| Crystal | Space group | System | Method | Remark | Result | experiment |
|---|---|---|---|---|---|---|
| monoclinic PrPO4 | - | - | r2SCAN, with faces that a learned potential relaxed and DFT didn't | - | E_f (5 nm NP, from slabs relaxed by MLIP, not DFT) -3.143 eV/atom | - |
| rhombohedral ArTl2BaO2 | R-3m | - | rev-vdW-DF2 | - | ρ 6.37 g/cm3; energy relative to competing phases 21 meV per atom | - |
| rhombohedral ZnSiF6 | R-3 | - | HSE06+D3 | - | theoretical band gap Eg 8.59 eV | - |
| hexagonal KLiWO4 | P63 | - | r²SCAN | - | magnetization M 0.00 Bohr magnetons per atom | - |
| (101)-oriented monoclinic ZrMoRu2P2 surface | P21/m | - | PET-MAD | - | non-dissociative N2 adsorption energy for structures optimised and evaluated with a machine-learning interatomic potential -1.29 eV | - |
| rhombohedral Ca3Pr3Mg4Pd12 | R3m | - | r²SCAN | - | ρ 6.98 g/cm3; energy relative to competing phases 24 meV per atom; total density of states (TDOS) at EF 0.30 per eV per atom | - |
| silicon containing 10^19.8 boron atoms per cm³ and grown at 1000 °C | - | - | VASP (PBEsol) | in holes, at the solubility limit | log10 of the doping limit per cubic centimeter 19.91 | - |
| Cr2TcRu3Ge2 | Pmmm | - | PBEsol | - | maximum local magnetic moment 2.01 Bohr magnetons; magnetic polarization J 0.14 T; magnitude of the spin polarization at the Fermi level 66 %; energy of the lowest non-ferromagnetic order relative to the ferromagnetic state -17 meV per magnetic atom | - |
| rock-salt NpP | - | - | r²SCAN | - | ρ 9.32 g/cm3; energy relative to competing phases -393 meV per atom; E_coh per atom 5.37 eV/atom; total density of states (TDOS) at EF 0.35 per eV per atom | - |
| V2MoO8 | Pmn21 | - | G0W0 from r2SCAN | - | bandgap calculated with G0W0 2.72 eV | - |
| orthorhombic NdRhSn2 | Cmcm | - | r²SCAN | 4f moments left out | magnetization M 0.00 Bohr magnetons per atom | - |
| Y5Ni2Pb | Pmmn | - | r²SCAN | - | ΔHf -0.37 eV/atom | - |
| hexagonal RaAuAs | P-6m2 | - | r2SCAN+rVV10 | - | ΔHf -0.97 eV/atom | - |
| tetragonal Th2Hf2GeSb | I4mm | - | r²SCAN | - | magnetization M 0.00 Bohr magnetons per atom | - |
| monoclinic CsAs4O6F | C2 | - | HSE06+D3 | - | theoretical direct band gap 2.69 eV; ρ 3.80 g/cm3 | - |
| tetragonal Cs2PtI4 | P4/mmm | - | HSE06 | - | theoretical direct band gap 2.53 eV | - |
| orthorhombic ZnBeTe2 | Pmc21 | - | r2SCAN+rVV10 | - | theoretical band gap Eg 1.97 eV | - |
| tetragonal Tl3CdCl5 | I4/mcm | - | r2SCAN+rVV10 | - | magnetization M 0.00 Bohr magnetons per atom | - |
| (100)-oriented rock-salt LaTe surface | - | - | r2SCAN+rVV10 | - | E_surf 0.56 J/m2 | - |
| trigonal K2Pd4In3 | P-3m1 | - | r2SCAN+rVV10 | - | magnetization M 0.00 Bohr magnetons per atom | - |
| HfTiO4 | Cmm2 | - | r²SCAN | - | ρ 6.94 g/cm3; energy relative to competing phases 57 meV per atom; E_coh per atom 7.25 eV/atom | HfTiO4 (Pbcn): density = 7.21 g/cm³ |
| tetragonal YAgTe2 | P-421m | - | r2SCAN+rVV10 | - | magnetization M 0.00 Bohr magnetons per atom | - |
| tetragonal BaRh2Ge2 | I4/mmm | - | r²SCAN | - | γ (most stable face and termination) 0.54 J/m2; Φ (lowest-energy face, lowest-energy termination) 2.36 eV | - |
| Al(100) homoepitaxy under −2% strain at 290 K and a deposition rate of 3 ML/s | - | - | VASP (PBE) | - | energy barrier for descending a step 0.279 eV; log₁₀ of the nucleation density in islands/cm² 12.85; seed-layer fraction not covered at 1 monolayers 3.04 %; atoms incorporated in the seed via site exchange 0.0 % | - |
| cubic YMgCu4 | F-43m | - | r²SCAN | - | magnetization M 0.00 Bohr magnetons per atom | - |
| (001)-oriented tetragonal Nb3Rh2Bi2 surface | I4/mmm | - | r2SCAN+rVV10 | - | E_vac − EF 3.98 eV | - |
| (110)-oriented tetragonal BaRu4B4 surface | P42/n | - | PBE | - | E_vac − EF 2.51 eV | - |
| HfBe | Cmcm | (010) surface | r²SCAN | - | E_vac − EF 3.39 eV | - |
| monoclinic Cu2TiGeS4 | Cm | - | r²SCAN | - | volume 17.4 Å3/atom | - |
| (20-1)-oriented monoclinic NbAs2 surface | C2/m | - | r²SCAN | - | E_surf 1.10 J/m2 | - |
| (331)-oriented CaF2-type PtAl2 surface | - | - | r²SCAN | - | E_surf 1.49 J/m2 | - |
| InAs (ε = +2%) | - | - | VASP (HSE06, coarse mesh) | - | log10 of the direct hhe Auger coefficient -25.94 cm⁶/s; height of the lowest side valley (X or L) 1.20 eV | - |